At the r2SCAN meta-GGA level, CsCu5Se3 [Pmma, no. 51] shows a mean Bader basin volume (Cs) of 37.1 Å³, a mean Bader basin volume (Cu) of 12.8 Å³ and a mean Bader basin volume (Se) of 28.0 Å³. At the r2SCAN meta-GGA level, Nb4Rh [R-3m, no. 166] shows a permittivity at 633 nm (ε1) of -15 and a permittivity at 633 nm (ε2) of 34. At the r2SCAN meta-GGA level, YScMn2Si2 [P4mm, no. 99] (remark: metallic, and in good metals electrons carry most of the heat) shows a bulk over shear modulus of 1.38, a longitudinal sound speed of 6.17 km/s, a transverse sound speed of 3.74 km/s, a mean sound speed of 4.13 km/s, a Debye temperature of 469 K and a minimum lattice thermal conductivity of 1.1 W/(m K). At the r2SCAN meta-GGA level, SrNiTiS3 [P21/m, no. 11] shows a log moment slope with log volume of 5.74 and a hydrostatic bulk modulus of 71.9 GPa. According to r2SCAN meta-GGA, BaAg3Si2 [C2/m] has a unscreened plasma energy of free electrons of 4.07 eV, a least unscreened plasma energy over polarisations of 3.07 eV, a lowest plasmon of 11.20 eV, a plasmonic quality −ε1/ε2 at 633 nm of 0.23, a sunlight absorbed by an opaque piece of 45 % and a daylight through a 10 nm film of 40 %. According to r2SCAN meta-GGA, post-perovskite CaSnO3 has an elastic constant (C44) of 70.6 GPa, an elastic constant (C55) of 52.6 GPa and an elastic constant (C66) of 67.1 GPa. At the r2SCAN+U level, ZnVP2O7 [P-1, no. 2] shows an electron mass (at 18° from b) of 0.49 m_e, an electron mass (at 10° from [1−11]) of 0.50 m_e and an electron mass (at 10° from [10−1]) of 0.66 m_e. According to r2SCAN meta-GGA, Sc4MgHf [P4/mmm] has a nearest neighbours (Sc–Hf) of 3.18 Å and a nearest neighbours (Sc–Mg) of 3.22 Å. According to r2SCAN meta-GGA, Co3Al [Cmcm, no. 63] has an elastic constant (C11) of 257 GPa, an elastic constant (C12) of 133 GPa, an elastic constant (C13) of 142 GPa, an elastic constant (C22) of 343 GPa, an elastic constant (C23) of 46.0 GPa and an elastic constant (C33) of 358 GPa. At the r2SCAN meta-GGA level, LaGeN2 [C2/c, no. 15] shows an electron mass (at 4° from the normal to the ab plane) of 0.38 m_e, an electron mass (at 4° from a) of 0.70 m_e and an electron mass (along b) of 0.89 m_e. According to r2SCAN+U+rVV10, KCaNiCl6 [C2] has a distance to the next valence band of its spin of 0.07 eV. At the r2SCAN meta-GGA level, NaLiS [P4/nmm, no. 129] shows a shear modulus of 26.3 GPa, a Young's modulus of 64.2 GPa, a Poisson ratio of 0.22, a density of 1.97 g/cm³, a hydrostatic bulk modulus of 38.1 GPa and a universal anisotropy index of 0.22.